Al1 Mo1 Ni1 W1 in F-43m, #216 by PBEsol -> lowest zone-centre optic mode frequency (negative when imaginary) 160.1 cm-1
ordered PbSn0.5Si0.5As2 in I-4, #82 by r²SCAN -> lowest zone-centre optic mode frequency (negative when imaginary) 30.57 cm-1
Li1 Ni2 P2 in I4/mmm, #139, +1.5% equibiaxial strain in (001) by SG4 -> lowest zone-centre optic mode frequency (negative when imaginary) 154.7 cm-1
Al1 Mo1 Pt2 in P4/mmm, #123 by HSE06 -> lowest zone-centre optic mode frequency (negative when imaginary) 80.11 cm-1
Cd1 Ge6 W3 Zn2 in Fmmm, #69 by PBEsol -> lowest zone-centre optic mode frequency (negative when imaginary) -98.88 cm-1
ordered BiSBr0.5I0.5 in Pmm2, #25 by HSE06+D3 -> lowest zone-centre optic mode frequency (negative when imaginary) -35.99 cm-1
Bi1 In2 Sb1 Te6 in Cm, #8, [100]–[010] shear strain: +2.25% by r2SCAN+D3(BJ) -> lowest zone-centre optic mode frequency (negative when imaginary) 35.80 cm-1
P1 Pd5 Zn1 in P4/mmm, #123 by r²SCAN -> lowest zone-centre optic mode frequency (negative when imaginary) 78.27 cm-1
B1 Ga2 N1 Sb2 in Imm2, #44 by PET-MAD-S 1.6 (machine-learned potential) -> lowest zone-centre optic mode frequency (negative when imaginary) 64.56 cm-1
Ba2 Fe1 H6 in Fm-3m, #225 by PBEsol -> lowest zone-centre optic mode frequency (negative when imaginary) 102.1 cm-1
ordered Ga0.2Al0.8N in Immm, #71, at p = 3 GPa by PBEsol -> lowest zone-centre optic mode frequency (negative when imaginary) 171.9 cm-1, κ_l,avg (300 K) 31.29 W/mK, κ_l,avg (300 K, no isotope scattering) 31.47 W/mK
S3 Zr1 in P21/m, #11, under uniaxial strain of +2.25% in the [100] direction, other dimensions fixed by MACE-MPA-0+D3(BJ) (machine-learned potential) -> lowest zone-centre optic mode frequency (negative when imaginary) 53.97 cm-1
Bi1 Cl3 F1 Rb1 in Cm, #8 by r²SCAN -> lowest zone-centre optic mode frequency (negative when imaginary) 33.19 cm-1, average electronic part of the relative permittivity 2.975, direction-averaged n(0) 1.725
4H-SnS2 by PET-OMat-S+D3(BJ) (machine-learned potential) -> lowest zone-centre optic mode frequency (negative when imaginary) 27.38 cm-1
Hf1 Se1 Te1 in P3m1, #156 by rVV10 -> lowest zone-centre optic mode frequency (negative when imaginary) 17.26 cm-1
Li5 Pd1 in P-62m, #189 by MACE-MPA-0 (machine-learned potential) -> lowest zone-centre optic mode frequency (negative when imaginary) 123.9 cm-1